DFT results

gaseous LaH⁻ (doublet, anion of: lanthanum monohydride) was studied in ωB97X-D3(BJ), where its lanthanum–hydrogen distance equals 2.205 Å. Within r2SCAN-D4/SMD//B3LYP-D4 with no outer waters, the exchange reaction HF + [TaF₂(OH)₄]⁻ ⇌ H₂O + [TaOF₃(OH)(H₂O)]⁻ in aq. solution (remark: not checked against measurements, and ωB97M-V/SMD's mean absolute error on binding constants is 8.1 log units) is found to have a log10(K_eq) at T = 25 °C of 10.3. Within DFT (r2SCAN), an O atom (bonded to 2 In and 2 Ga; to 1 In and 2 Ga without the defect; 3.10 Å from the defect) at an O vacancy holding two H (charge +2; as one H on metal and a hydroxyl; the missing O was bonded to 1 In, 1 Ga and 2 Zn; nearest metals In at 1.8 Å, Zn at 2.0 Å, Zn at 2.2 Å, Ga at 2.4 Å and Zn at 3.6 Å) in a-InGaZnO (In:Ga:Zn = 2:1:1) (remark: such values missed their lab check; a learned potential made the glass) is found to have a ¹⁷O QCC (C_Q) of 2.82 MHz and an asymmetry parameter of the nuclear quadrupole interaction of 0.29. Within rev-vdW-DF2, the (110) facet of CsCl-type RuSi, Ru/Si-terminated, with adsorbed NH₂ (in-plane cell area 0.97 nm²) (remark: the surface itself rearranges) is found to have a work function Φ at 16.5 nm⁻² of 2.86 eV and a mean Bader partial charge summed over each adsorbate, at 16.5 adsorbates per square nanometer of -0.64 e.